At the PBEsol+D3 level, spinel zinc indate [Fd3̄m] shows a cell volume per atom of 12.7 Å³/atom. At the EAM (force field) level, Co₆PdNi [Pm] shows a GH of 58.77 GPa, a VRH-averaged elastic modulus E of 158.5 GPa, a ν_VRH of 0.348, a longitudinal acoustic velocity (polycrystalline average) of 5.243 km s⁻¹, an aggregate shear-wave velocity VS of 2.528 km s⁻¹ and a ΘD (elastic) of 372.6 K. According to PBE, MoCo [P4/mmm] has an average band velocity magnitude at EF of 5.496 10⁵ m/s. At the r2SCAN level, CsBiO2 [C2/c] (remark: without LO-TO splitting) shows a highest optical phonon frequency at Γ of 567 cm^-1. At the HSE06@PBE level, Ga₂PAs [Cm] (-1.5% uniaxial strain along [100]) shows a computed minimum direct band gap of 1.572 eV. In the lab, GaP0.5As0.5 (alloy, F-43m) shows a smallest direct gap of 2.04 eV (polycrystal, 1e+17 carriers per cm³, 300 K, electroreflectance). At the r2SCAN level, Sn4SSe7 [C2] shows a heat of formation of -0.39 eV per atom. At the rev-vdW-DF2 level, an atomically thin sheet of WReS₃Se (-1.5% uniaxial strain in its plane, at right angles to a shortest lattice vector) (remark: doubtful) shows an E_vac − EF of 4.53 eV. According to PBE+D3(BJ), Ga₂TeSe [P6̄m2] (at 4 GPa) has a volume change of -9.465 %. According to optB86b-vdW, an atomically thin sheet of NbWMoS₆ has an E_vac − EF of 5.97 eV. According to PBE, CuAu-I AlGaAs₂ has a computed minimum direct band gap of 1.020 eV. According to PBE+D3(BJ), TaPF [P3m1] (+2% uniaxial strain along [1-100]) has an avg. transverse strain εT of -0.609 %. At the PBE0@PBE level, Cd2ZnF6 [P-3m1] shows a computed band gap of 5.91 eV. According to WC, tungsten triselenide (WSe₃) [P4/nmm] (remark: doubtful) has a DOS within ~0.2 eV of EF of 0.301 states/eV per atom. At the LDA+U level, TiSi2O6 [C2] (+1.5% biaxial strain in the (001) plane) shows a directionally averaged hole effective mass (harmonic mean) of 2.874 m0. At the SCAN level, AlIn₃N₂As₂ [Pm] (-2.25% uniaxial strain along [100]) shows a DOS within ~0.2 eV of EF of 0.106 states/eV per atom. According to LDA, GaAlSb2 [Cm] (-1.6% uniaxial strain along [001]) (remark: doubtful: the gap is so narrow that the bands may be inverted) has a directionally averaged hole effective mass (harmonic mean) of 0.130 m0. According to PBEsol, InAl₅P₆ [P3m1] has a heat of formation of -0.49 eV per atom. At the r2SCAN level, ThCr2Si2-type BaNi₂As₂ (+2% uniaxial strain along [001]) shows a DOS(EF) of 0.747 states/eV per atom. At the r²SCAN0 level, Cs₂TeSe₂ [Cmc2₁] (+1.6% uniaxial strain along [010], other dimensions held) shows a computed band gap of 2.39 eV. According to LDA, Ni3Fe [R-3m] has a DOS within ~0.2 eV of EF of 1.375 states/eV per atom, an average band velocity magnitude at EF of 2.524 10⁵ m/s, a spin polarization P close to the Fermi level of -48.02 % and a largest single-site spin moment (m_max) of 2.185 Bohr magnetons. Experiment gives Ni3Fe (phase not stated) an ordered moment of 2.97 μB (for Fe, ordered alloy, order about 0.9 assumed, neutron diffraction). According to CHGNet 0.3.0 (machine-learned potential), BaSrZnO3 [Imm2] has a cell volume per atom of 16.8 Å³/atom. According to SevenNet-l3i5 (machine-learned potential), MnCo2NiAl4 [Cmmm] has a cell volume per atom of 12.1 Å³/atom. At the rVV10 level, Mo₄SSe₄Te₃ [Pm] shows a cell volume per atom of 23.0 Å³/atom. At the PBE level, SiGe5N8 [Pm] (+0.8% biaxial strain in the (001) plane) shows a computed minimum direct band gap of 2.071 eV.